CoF2 in P42/mnm
functional: r2SCAN meta-GGA
remark: not the ground state; doubtful
hole eff. mass (directional harmonic avg.): 7.255 m₀

Ag<sub>6</sub>Al<sub>5</sub>O<sub>12</sub>Sc in P-31m
functional: GGA-PBEsol
remark: doubtful
hole eff. mass (directional harmonic avg.): 4.410 m₀

chalcopyrite-type zinc germanium phosphide, uniaxial strain ε = +1.5% along [001]
functional: WC
hole eff. mass (directional harmonic avg.): 0.182 m₀
ΔE vs. the undeformed cell: 1.264 meV per atom
uniaxial stress (tension positive): 1.404 GPa
measured: unstrained ZnGeP2 (I-42d): hole mass = 0.5 m_e (260 to 430 K, transport)

Al<sub>2</sub>InSb<sub>4</sub>Sc in Pmm2
functional: GGA-PBE
hole eff. mass (directional harmonic avg.): 0.315 m₀

Al<sub>3</sub>B<sub>5</sub>N<sub>8</sub> in Cm, +2% [100] uniaxial strain, lateral dimensions fixed
functional: r2SCAN meta-GGA
remark: doubtful
hole eff. mass (directional harmonic avg.): 0.691 m₀

Al<sub>3</sub>SSe<sub>2</sub>, two-dimensional (2D) nanosheet
functional: r2SCAN+D3(BJ)
remark: doubtful
hole eff. mass (directional harmonic avg.): 2.988 m₀

wurtzite aluminum nitride
functional: GGA-PBEsol
hole eff. mass (directional harmonic avg.): 0.627 m₀

ordered Ge<sub>0.125</sub>Si<sub>0.875</sub>C in P3m1, uniaxial strain ε = -2.25% along [0001]
functional: GGA-PBEsol
hole eff. mass (directional harmonic avg.): 0.831 m₀

Cu<sub>2</sub>HgSiTe<sub>4</sub> in Aem2
functional: r2SCAN meta-GGA
hole eff. mass (directional harmonic avg.): 0.147 m₀
E − E(I-42m ordering): 23.76 meV per atom

ordered PbHf<sub>0.5</sub>Ti<sub>0.5</sub>O<sub>3</sub> in P4/mmm
functional: r2SCAN+rVV10
remark: doubtful: the differences between the cells may be largely numerical noise or rounding
hole eff. mass (directional harmonic avg.): 0.474 m₀

La<sub>2</sub>NiO<sub>6</sub>Si in P-1
functional: GGA-PBE
remark: doubtful
hole eff. mass (directional harmonic avg.): 3.499 m₀

ordered CaZr<sub>0.5</sub>Ti<sub>0.5</sub>O<sub>3</sub> in P4/mmm
functional: GGA-PBEsol
remark: doubtful
hole eff. mass (directional harmonic avg.): 1.433 m₀